Calculated properties

Crystal	Space group	System	Method	Wavenumber of the lowest-lying optical phonon at the Brillouin zone centre (negative if imaginary) [cm^-1]
ordered Cs$_{0.5}$K$_{1.5}$AuSb	Pm, No. 6	using the CsK$_3$Au$_2$As$_2$ cell parameters	PBEsol	41.49